Computed values

We ran r2SCAN and r2SCAN+rVV10 on InSbSe₃ (Cmc2₁) and found that its n_a is 3.724, its n_b is 3.048 and its refractive index for polarisation parallel to the c-axis is 3.509.
When BaGaNdO₇Zn₃ (P6₃mc) is calculated with r²SCAN, the n_o is 1.951 and the refractive index for polarisation parallel to the c-axis is 1.957.
When Ag₂CdGeS₄ (I-42m) is calculated with r²SCAN, the n_o is 2.532 and the refractive index for polarisation parallel to the c-axis is 2.605.
When MgZnGeO4 (P4122) is calculated with r²SCAN, the n_o is 1.884 and the refractive index for polarisation parallel to the c-axis is 1.884.
We ran r²SCAN on AgAlO₄Zn₂ (I-42m) and found that its n_o is 2.054 and its refractive index for polarisation parallel to the c-axis is 2.015.
When Ag₂AsPSe₄ (P1) is calculated with r²SCAN, the index of refraction (polarization at polar angle 89° from z, azimuth 50° from x) is 2.590, the index of refraction (polarization at polar angle 29° from z, azimuth −42° from x) is 2.929 and the index of refraction (polarization at polar angle 61° from z, azimuth 140° from x) is 3.008.
When SnB4S7 (Pmn21) is calculated with r²SCAN, the n_a is 2.746, the n_b is 2.662 and the refractive index for polarisation parallel to the c-axis is 2.569.
When langasite-type La₃O₁₄SbSi₂Zn₃ is calculated with r²SCAN, the n_o is 1.896 and the refractive index for polarisation parallel to the c-axis is 1.887.
In the lab, SiO2 (quartz, P3121) shows a refractive index of 1.553 (single crystal, at 450 nm, in the basal plane). In the lab, SiO2 (α, P3121) shows a refractive index of 1.544 (along c, n_infinity, electronic long-wavelength limit). When SiO2 (Cmc21) is calculated with r²SCAN, the n_a is 1.399, the n_b is 1.402 and the refractive index for polarisation parallel to the c-axis is 1.414.
We ran r²SCAN on Al₂CTe (I-42d) and found that its n_o is 2.939 and its refractive index for polarisation parallel to the c-axis is 2.800.
When GaSbO4 (I41md) is calculated with r²SCAN, the n_o is 1.995 and the refractive index for polarisation parallel to the c-axis is 2.069.
When ordered W₀.₅Mo₀.₅S₂ (Amm2) is calculated with r2SCAN and r2SCAN+rVV10, the n_a is 3.725, the n_b is 2.306 and the refractive index for polarisation parallel to the c-axis is 3.695.
When AsSeS (P21) is calculated with r2SCAN and r2SCAN+rVV10, the n_b is 2.491, the index of refraction (polarization at polar angle 44° from z, azimuth 0° from x) is 2.586 and the index of refraction (polarization at polar angle 46° from z, azimuth 180° from x) is 2.691.
When AsBa₂MgP (Cmc2₁) is calculated with r2SCAN and r2SCAN+rVV10, the n_a is 2.806, the n_b is 2.729 and the refractive index for polarisation parallel to the c-axis is 2.829.
Experimentally, MgSe (phase not stated) has a refractive index of 2.42 (at 589 nm). Experimentally, MgSe (rock salt, Fm-3m) has a refractive index of 2.44 (at 589 nm). We ran r²SCAN on wurtzite MgSe (P6₃mc) and found that its n_o is 2.050 and its refractive index for polarisation parallel to the c-axis is 2.074.
When C₂N₂O₂Sr (R3c) is calculated with r²SCAN, the n_o is 1.827 and the refractive index for polarisation parallel to the c-axis is 1.530.
When chalcopyrite GeMgP₂ is calculated with r²SCAN, the n_o is 2.864 and the refractive index for polarisation parallel to the c-axis is 2.963.
When CaN₄P₂ (Cc) is calculated with r²SCAN, the n_b is 2.022, the index of refraction (polarization at polar angle 42° from z, azimuth 180° from x) is 2.045 and the index of refraction (polarization at polar angle 48° from z, azimuth 0° from x) is 2.057.
We ran r²SCAN on AgMg2InSe4 (I-42m) and found that its n_o is 2.376 and its refractive index for polarisation parallel to the c-axis is 2.344.
We ran r²SCAN on C₄H₆AgN₃ (I-42d) and found that its n_o is 1.762 and its refractive index for polarisation parallel to the c-axis is 1.712.
As measured, CSi (6H, P63mc) has a refractive index of 2.69 (at 589 nm, along c). As measured, CSi (moissanite, hexagonal, P63mc) has a refractive index of 2.65 (single crystal, at 589 nm, in the basal plane). When CSi (P6₃mc) is calculated with r²SCAN, the n_o is 2.557 and the refractive index for polarisation parallel to the c-axis is 2.599.
When Ga₂S₃ (Cm) is calculated with r2SCAN and r2SCAN+rVV10, the index of refraction (polarization at polar angle 82° from z, azimuth 180° from x) is 2.143, the index of refraction (polarization at polar angle 8° from z, azimuth 0° from x) is 2.244 and the n_b is 2.269.
When B₃GeO₇Rb (Pna2₁) is calculated with r²SCAN, the n_a is 1.556, the n_b is 1.563 and the refractive index for polarisation parallel to the c-axis is 1.593.
When AgBS₂ (I-42d) is calculated with r²SCAN, the n_o is 2.693 and the refractive index for polarisation parallel to the c-axis is 2.571.
When Ba₄Cl₆O (P6₃mc) is calculated with r2SCAN and r2SCAN+rVV10, the n_o is 1.731 and the refractive index for polarisation parallel to the c-axis is 1.735.
When GeNF (Cmc21) is calculated with r2SCAN and r2SCAN+rVV10, the n_a is 1.933, the n_b is 1.650 and the refractive index for polarisation parallel to the c-axis is 1.914.
We ran r2SCAN and r2SCAN+rVV10 on Cd₂Se₃TeZn₂ (C2) and found that its n_a is 2.602, its n_b is 2.622 and its index of refraction (polarization at polar angle 1° from z, azimuth 0° from x) is 2.632.
Experiment gives N2SiZn (Pna21) a refractive index of 2.179 (film, at 676.4 nm, in the basal plane, TE min guided mode, assumed to be n_x) and a refractive index of 2.205 (film, at 676.4 nm, along c, TE max guided mode, assumed to be n_z). When N₂SiZn (I-42d) is calculated with r²SCAN, the n_o is 2.213 and the refractive index for polarisation parallel to the c-axis is 2.182.
When MgInAlO4 (P4122) is calculated with r²SCAN, the n_o is 1.877 and the refractive index for polarisation parallel to the c-axis is 1.875.
As measured, MoO3 (Pnma) has a refractive index of 2.3. When MoO3 (Pc) is calculated with r2SCAN and r2SCAN+rVV10, the index of refraction (polarization at polar angle 39° from z, azimuth 180° from x) is 2.180, the n_b is 2.404 and the index of refraction (polarization at polar angle 51° from z, azimuth 0° from x) is 2.426.
When Au₂In₂SSe₃ (C2) is calculated with r2SCAN and r2SCAN+rVV10, the index of refraction (polarization at polar angle 80° from z, azimuth 180° from x) is 2.781, the n_b is 2.809 and the index of refraction (polarization at polar angle 10° from z, azimuth 0° from x) is 2.876.
When BeCdSe₂ (Pmn2₁) is calculated with r²SCAN, the n_a is 2.430, the n_b is 2.544 and the refractive index for polarisation parallel to the c-axis is 2.463.